Compound  Space group  Theory  Result
Fe(SeO<sub>3</sub>)F  P2<sub>1</sub>/c  r2SCAN+U shifted to the HSE06 gap  b-axis refractive index at 589 nm 1.91; refractive index nearly perpendicular to (100) at a wavelength of 589 nm 2.03; index of refraction at 589 nm for light polarized 5° from the c-axis 2.11
CuTcBr<sub>6</sub>  C2/m  r2SCAN+rVV10 shifted to the HSE06 gap  b-axis refractive index at 589 nm 1.89; index of refraction at 589 nm for light polarized 17° from the c-axis 2.64; index of refraction at 589 nm along a principal axis tilted 41° from a 3.72
LiSrBO<sub>3</sub>  P2<sub>1</sub>/c  r2SCAN shifted to the HSE06 gap  index of refraction at 589 nm along a principal axis tilted 16° from a 1.64; b-axis refractive index at 589 nm 1.67; index of refraction at 589 nm for light polarized 48° from the c-axis 1.69
CsCeHgTe<sub>3</sub>  Cmcm  r2SCAN+rVV10 shifted to the HSE06 gap  n (E ∥ a, λ = 589 nm) 2.79; b-axis refractive index at 589 nm 2.60; refractive index at 589 nm for light polarized along c 2.86